First-principles data

- TiNb2Ga3 [Cmmm]: MACE-MPA-0 (machine-learned potential) shear modulus (Hill average) 60.15 GPa, Young's modulus (Hill average) 159.5 GPa, Poisson's ratio (Hill average) 0.326, longitudinal speed of sound in a polycrystal 5.557 km/s, transverse speed of sound in a polycrystal 2.824 km/s, elastic Debye temperature 372.0 K
- CaTi2In4 [I4/mmm]: PET-OMat-S (machine-learned potential) shear modulus (Hill average) 30.82 GPa, Young's modulus (Hill average) 79.04 GPa, elastic constant C11 90.39 GPa, elastic constant C12 45.75 GPa, elastic constant C13 46.35 GPa, elastic constant C33 87.51 GPa
- Ga2AlNP2 [P3m1]: SevenNet-0 (machine-learned potential) shear modulus (Hill average) 29.72 GPa, Young's modulus (Hill average) 79.73 GPa, elastic constant C11 122.6 GPa, elastic constant C12 73.36 GPa, elastic constant C13 56.10 GPa, elastic constant C33 136.7 GPa
- Co5Ir [P4/mmm]: MACE-MPA-0 (machine-learned potential) shear modulus (Hill average) 114.4 GPa, Young's modulus (Hill average) 292.7 GPa, elastic constant C11 394.4 GPa, elastic constant C12 96.48 GPa, elastic constant C13 179.8 GPa, elastic constant C33 285.3 GPa
- Sc4Ag2ZnAl [R-3m]: PET-OMat-S (machine-learned potential) shear modulus (Hill average) 32.14 GPa, Young's modulus (Hill average) 84.46 GPa, elastic constant C11 133.3 GPa, elastic constant C12 54.58 GPa, elastic constant C13 39.61 GPa, elastic constant C33 147.3 GPa
- ordered In0.5Ga0.5P [Pmm2]: PET-OMat-S (machine-learned potential) (remark: doubtful: the cell is unstable against strain in DFT) shear modulus (Hill average) 20.93 GPa, Young's modulus (Hill average) 56.20 GPa, Poisson's ratio (Hill average) 0.342, longitudinal speed of sound in a polycrystal 4.061 km/s, transverse speed of sound in a polycrystal 1.988 km/s, elastic Debye temperature 247.8 K
- HgGaSbTe [R3m]: SevenNet-l3i5 (machine-learned potential) shear modulus (Hill average) 13.26 GPa, Young's modulus (Hill average) 34.88 GPa, elastic constant C11 52.76 GPa, elastic constant C12 24.16 GPa, elastic constant C13 18.57 GPa, elastic constant C33 54.71 GPa
- Fe6Mn3PdNi2 [P4/mmm]: SevenNet-0 (machine-learned potential) shear modulus (Hill average) 82.12 GPa, Young's modulus (Hill average) 219.7 GPa, elastic constant C11 380.8 GPa, elastic constant C12 77.90 GPa, elastic constant C13 208.4 GPa, elastic constant C33 285.7 GPa
- CaAg4P2 [R-3m]: PET-MAD-S 1.6 (machine-learned potential) shear modulus (Hill average) 24.17 GPa, Young's modulus (Hill average) 64.93 GPa, elastic constant C11 129.5 GPa, elastic constant C12 67.29 GPa, elastic constant C13 36.27 GPa, elastic constant C33 97.81 GPa
- SrCuGe3 [I4mm], on the lattice of SrPdGe3: PET-OMAD-S (machine-learned potential) shear modulus (Hill average) 22.71 GPa, Young's modulus (Hill average) 60.05 GPa, elastic constant C11 78.48 GPa, elastic constant C12 58.09 GPa, elastic constant C13 37.23 GPa, elastic constant C33 85.76 GPa
- Zr2BC [Cmcm], keeping the Zr2BN lattice: PET-OMat-S (machine-learned potential) shear modulus (Hill average) 130.1 GPa, Young's modulus (Hill average) 325.4 GPa, Poisson's ratio (Hill average) 0.251, longitudinal speed of sound in a polycrystal 7.704 km/s, transverse speed of sound in a polycrystal 4.444 km/s, elastic Debye temperature 625.7 K
- Cs4Ta3NbO12 [Im-3m]: SevenNet-0 (machine-learned potential) shear modulus (Hill average) 113.1 GPa, Young's modulus (Hill average) 279.2 GPa, elastic constant C11 339.8 GPa, elastic constant C12 92.59 GPa, elastic constant C44 106.6 GPa, Poisson's ratio (Hill average) 0.234